First-principles data

DFT-HSE06 gives BaN3Cl (space group P21/m) a Ba–neighbour distance averaged over the 14 closest atoms of 3.283 Å.
DFT-r2SCAN predicts that Ag4Au4Ca2SrBa (space group C2/m, No. 12) has a Ba–neighbour distance averaged over the 14 closest atoms of 3.586 Å and a Sr–neighbour distance averaged over the 14 closest atoms of 3.558 Å.
DFT-HSE06 gives SrBaN6Cl2 (space group Pm, No. 6) a Ba–neighbour distance averaged over the 14 closest atoms of 3.244 Å and a Sr–neighbour distance averaged over the 14 closest atoms of 3.179 Å.